First-principles data

Q: What does DD-PBE0 on HSE06 geometries give for a substitutional N impurity at the O site complexed with a substitutional N impurity at the O site in A-lanthana (charge +3, spin 1/2, on the O site with 4 La at a mean 2.39 Å and the O site with 4 La at a mean 2.39 Å, about Ci symmetry, nucleus: La with 6 O at 2.34 to 2.64 Å and 1 N at 2.99 Å, 2.99 Å from the atom with the most spin, mean of 2 alike) (remark: the isotropic part lacks core polarization)?
A: The isotropic part of the ¹³⁹La hyperfine tensor is -3.31 MHz and the anisotropic HF constant b of ¹³⁹La (defined by A∥ = a + 2b) is -0.24 MHz.